Computed values

At the vdW-DF3-opt1 level, the point defect Cd$_\text{Si}$ in Nb$_{3}$Si$_{2}$ in P4/mbm (1/12 substitution) (remark: doubtful: it includes the strain energy of another functional's geometry) shows a ΔE$_{sub}$ of 2.47 eV.
At the r2SCAN+D3(BJ)-ATM level, ScTaGa in P4/nmm shows a volume per atom of 19.1 Å^3/atom.
At the HSE06 level, the point defect Vac$_\text{Te}^{0}$ (next to 3 Hg and 1 Zn) in HgZnSeTe in Pm (calculated in a cell of 24 atoms) shows a calculated max. energy gap near E$_{F}$ of 1.008 eV and a calculated electronic gap between occupied and empty levels of 1.008 eV.
At the r2SCAN+SOC level, the point defect W$_\text{Nb}$ in NbMo$_{7}$ in P4/mmm (1/4 substitution) (remark: doubtful: it includes the strain energy of another functional's geometry) shows a ΔE$_{sub}$ of 0.44 eV.